| compound | case | theory | remark | result |
|---|---|---|---|---|
| the aqueous cleavage of the Zr-N bond of Zr(OH)3-NH2 (a cluster model of the oxidised surface of a nitride of Zr) by HF | 3 further explicit waters, etchant at 1 mol/L, a path on which the metal first binds the new group | ωB97M-V/SMD//B3LYP-D4 | this method missed its lab check; includes the metal's uptake of water; the metal may hold too few waters | electronic energy of the reactant complex relative to the separated reactants -166.7 kJ/mol; electronic energy of the first transition state relative to the separated reactants (Zr-F forms) -137.9 kJ/mol; electronic energy of the intermediate relative to the separated reactants (with the bond whole and a new group other than water on the metal) -200.4 kJ/mol; electronic energy of the second transition state relative to the separated reactants (Zr-N breaks) -151.0 kJ/mol; electronic energy of the product complex relative to the separated reactants -192.2 kJ/mol |
| CHCCHCC adsorbed on Al/Ir-terminated IrAl(110) | - | RPBE//rev-vdW-DF2 | the same calculation in rev-vdW-DF2 missed its lab check | formation energy (against CH4(g) and H2(g)) 8.54 eV |
| (-111)-oriented monoclinic HfO2 after surface hydroxylation (2.3 × 10¹⁴ terminal and 2.3 × 10¹⁴ bridging OH groups/cm²) | surface O atom (bonded to Hf, and to Hf of the adsorbate; accepting an H bond from O; 0.1 Å above the adsorbate-free surface's top heavy atom) beside reacted Hf(NMe2)4 (split into C6H18HfN3 (on Hf and O) and C2H7N (with H from the slab, with no bond to the surface)), adsorbed at an areal density of 0.76/nm² | r2SCAN on r2SCAN+rVV10 geometries | other products may be lower | Bader charge of O (ground state) -1.25 e; Bader charge of O (with the core hole, counting its charge) -0.76 e |
| amorphous InGaZnO4 of low density (5.53 g/cm³) | - | HSE06 | a learned potential made the glass; this method's gaps are too narrow, to judge by measurements; larger cells give narrower gaps | computed gap with tail states 2.52 eV |
| a-SiO2 slab with 4.1 surface OH per nm² | reaction O-H* + BuCCH → O-(BuCCH·H)* (BuCCH = 1-hexyne), 1.45 nm² periodic slab, gas held at 10 Pa | transition-state theory on r2SCAN+rVV10 | this method missed its lab check on sticking probabilities; one patch of a glass that a learned potential made; the slab has a lower form | log10 of the net rate per site in s⁻¹, ignoring competing reactions (150 °C) -7.3; log10 of the net rate per site in s⁻¹, ignoring competing reactions (250 °C) -6.2; log10 of the net rate per site in s⁻¹, ignoring competing reactions (350 °C) -5.4; log10 of the net rate per site in s⁻¹, ignoring competing reactions (450 °C) -4.9 |
| clean (001) surface of germanium with 2×1 periodicity | reaction SiH4(g) → SiH3* + H* (dissociative adsorption; SiH3 goes to the P atom and H to the Ge atom) at the two atoms of one dimer (bare Ge and bare P), surface supercell of 2.56 nm² | r2SCAN+rVV10 | - | Si-P distance at the transition state (a bond that the reaction forms) 2.60 Å; H-Ge distance at the transition state (a bond that the reaction forms) 1.69 Å; Si-H distance at the transition state (a bond that the reaction breaks) 1.73 Å; lower bound on the transition state's imaginary frequency 198 cm-1 |
| single F atom inserted into amorphous WN | in one cell, at the most stable site, with nearby atoms W 2.15, W 2.15, W 2.26, N 2.39, N 2.41, N 2.41 Å away, without zero-point energy | r²SCAN | not checked against measurements; a learned potential made the glass | solution energy at the most stable site (per atom, from F2 gas) -2.76 eV |
| Hf(NEtMe)4 adsorbed on bare Pt(111) | molecularly adsorbed at 0.60 per nm² | r2SCAN+rVV10 | - | shortest bond from adsorbate Hf to surface Pt 2.81 Å; shortest bond from adsorbate N to surface Pt 2.10 Å; largest change in Hf-N bond length on adsorption 0.325 Å; largest change in C-N bond length on adsorption 0.033 Å; largest change in C-H bond length on adsorption -0.012 Å |